crystal, space group, functional, remark, result, experiment
R-3c IrF3(10-11) on P42/mnm SnO2(100), -, r²SCAN+rVV10 with HSE06 band edges, -, valence band discontinuity ΔEv (positive if higher in IrF3) 1.65 eV; conduction band discontinuity ΔEc (positive if higher in IrF3) 2.02 eV, -
α-SrTa2O6(001) grown on pyrochlore-type La2Zr2O7(110), -, r²SCAN+rVV10, -, work of separation 1.33 J/m^2; shortest nearest-neighbour distance across the interface 2.03 Å; potential step due to the interface dipole 0.496 eV, -
half-Heusler LiAlSi(110)/cubic CdSe(110) heterointerface, -, r²SCAN+rVV10 with HSE06 band edges, -, valence band discontinuity ΔEv (positive if higher in LiAlSi) 1.48 eV; conduction band discontinuity ΔEc (positive if higher in LiAlSi) 0.549 eV, -
In3Ca deposited on a-Al2O3, -, r²SCAN, a learned potential made the glass, work function of the separated electrode 2.77 eV; unrelaxed W_sep 1.49 J/m^2, -
Ru2Si on CdS(000-1), -, r²SCAN, -, specific interfacial energy 1.46 J/m^2, -
YCu2Al5, Immm, r²SCAN, the crystal is unstable, exothermicity of the reaction with Mg(s) 0.19 eV per Mg atom, -
hexagonal ZnO(10-10)/HfO2(001) (Pbca) heterointerface, -, r²SCAN+rVV10 with HSE06 band edges, -, valence band discontinuity ΔEv (positive if higher in ZnO) 1.71 eV; conduction band discontinuity ΔEc (positive if higher in ZnO) -1.78 eV, the interface of HfO2 with ZnO: conduction band offset = 2.29 eV (HfO2's edge is the higher)
body-centered cubic Na(111) grown on cuprite Cu2O(111), -, r²SCAN+rVV10, -, shortest nearest-neighbour distance across the interface 2.31 Å; potential step due to the interface dipole -1.51 eV, -